First-principles data

orthorhombic Ir$_5$Ru$_3$ (space group Amm2), (001) in-plane biaxial strain of +2.4% by r2SCAN (remark: doubtful: the k-mesh, or the interpolation on it, may be too coarse) => DOS near E$_F$ (about ±0.2 eV) 1.015 states/eV per atom
cubic InNiCu$_2$ (space group F-43m), under 10 GPa pressure by LDA (VWN) => DOS near E$_F$ (about ±0.2 eV) 0.403 states/eV per atom, avg. Fermi velocity v$_F$ 8.503 10⁵ m/s